Simulation summary

crystal; system; theory; remark; result
Ir (111), bare; "reaction Ru(tmm)(CO)3 → Ru(tmm)(CO)2* + CO* (Ru(tmm)(CO)3 = tricarbonyl(trimethylenemethane)ruthenium) at a full inhibitor layer of (dimethylamino)trimethylsilane (bound by SiMe3(NMe2) → SiC5H14N* + ½ H2; 1.9 per nm²), surface cell area 1.59 nm²"; optB88-vdW//r2SCAN+rVV10; "not checked against measurements; the inhibitors move aside, over an unknown barrier"; ΔE_rxn (separated reactants → adsorbed products) -0.84 eV
bare W(110); "reaction [C2H3O2]* + WF6 → F* + [C2H3O2]WF5* at a full inhibitor layer of acetic acid (bound by AcOH → C2H3O2* + ½ H2; 7.4 per nm²), 1.48 nm² cell"; optB88-vdW//r2SCAN+rVV10; not checked against measurements; ΔE_rxn (separated reactants → adsorbed products) 0.25 eV
Cu (111), bare; "reaction [C2H3O2]* + HfCp2Me2 → Me* + [C2H3O2]Hf(C5H5)2Me* (HfCp2Me2 = bis(cyclopentadienyl)dimethylhafnium) at a full inhibitor layer of acetic acid (bound by AcOH → C2H3O2* + ½ H2; 6.7 per nm²), less one molecule per cell,, at a gas pressure of 10 Pa, in a 1.48 nm² simulation cell"; transition-state theory on optB88-vdW//r2SCAN+rVV10; "not checked against measurements; from a constrained structure, not a true saddle; the product can fall back, so it assumes a further step that takes 1 s; with estimated vibrations"; "log10 of the net turnover frequency in s⁻¹ at 150 °C, neglecting competing reactions -2.1; log10 of the net turnover frequency in s⁻¹ at 250 °C, neglecting competing reactions -2.1; log10 of the net turnover frequency in s⁻¹ at 350 °C, neglecting competing reactions -3.0"
Cu2O(100) with 5.6 bridging OH per 100 Å² (model for the native oxide on copper); reaction O-H* + Ru(EtCp)(dmpd) → O-Ru(dmpd)* + EtCpH (Ru(EtCp)(dmpd) = (2,4-dimethylpentadienyl)(ethylcyclopentadienyl)ruthenium), at a gas pressure of 10 Pa, in a 1.43 nm² simulation cell; transition-state theory on HSE06-D3(BJ)//r2SCAN+rVV10; "r2SCAN+rVV10 missed its lab check on sticking probabilities; a higher saddle may lie on the way; an upper limit; crowded by its periodic images"; "log10 of the net turnover frequency in s⁻¹ at 150 °C, neglecting competing reactions -11.7; log10 of the net turnover frequency in s⁻¹ at 250 °C, neglecting competing reactions -9.5; log10 of the net turnover frequency in s⁻¹ at 350 °C, neglecting competing reactions -8.3; log10 of the net turnover frequency in s⁻¹ at 450 °C, neglecting competing reactions -7.3"